DFT-PBE predicts that Ta₂CuLaO₇ (I4̄m2) has a ΔE_f of -2.62 eV atom⁻¹.